Computed values

When Sr4N2HCl in #166 is calculated with PBE0, the elastic constant C33 is 75.14 GPa, the elastic constant C44 is 25.39 GPa, the Poisson's ratio (Hill average) is 0.230, the longitudinal speed of sound in a polycrystal is 4.683 km/s, the transverse speed of sound in a polycrystal is 2.775 km/s and the elastic Debye temperature is 329.6 K.

We ran TASK on cadmium tin sulfide (Cd4SnS5) in #139 (cell parameters taken from Pb4SnS5) and found that its density of states within about 0.2 eV of the Fermi level is 0.043 states/eV per atom.

When strontium calcium selenide (Sr3CaSe4) in #65 is calculated with r²SCAN, the formation energy is -2.35 eV per atom.

When intermetallic LaFeGa5 in #123 is calculated with r²SCAN+rVV10 (remark: not the ground state; doubtful), the volume is 18.4 Å³ per atom.